Formula & Symmetry & Theory & Result \\
\hline
PbCu$_{2}$WO$_{6}$ & Cmcm & r²SCAN+U & mean free path at which the normalized cumulative κ$_{ph}$ reaches 0.5 at 300 K in r²SCAN+U BTE calculations 19.2 nm; relative weight of four-phonon processes in the scattering of heat-conducting phonons at 300 K (r2SCAN+U Boltzmann transport) 23.4 % \\
perovskite YTiO$_{3}$ & - & r²SCAN+U & mean free path at which the normalized cumulative κ$_{ph}$ reaches 0.5 at 300 K in r²SCAN+U BTE calculations 30.4 nm; relative weight of four-phonon processes in the scattering of heat-conducting phonons at 300 K (r2SCAN+U Boltzmann transport) 5.7 %; κ$_{lat}$/α$_{linear}$ (300 K, r2SCAN+U) 0.60 MW/m \\
FeSbO4 & Pbcn & r²SCAN+U & mean free path at which the normalized cumulative κ$_{ph}$ reaches 0.5 at 300 K in r²SCAN+U BTE calculations 46.8 nm; relative weight of four-phonon processes in the scattering of heat-conducting phonons at 300 K (r2SCAN+U Boltzmann transport) 2.9 % \\
Ni$_{5}$O$_{8}$ & R$\bar{3}$m & r²SCAN+U & mean free path at which the normalized cumulative κ$_{ph}$ reaches 0.5 at 300 K in r²SCAN+U BTE calculations 80.3 nm; relative weight of four-phonon processes in the scattering of heat-conducting phonons at 300 K (r2SCAN+U Boltzmann transport) 2.5 % \\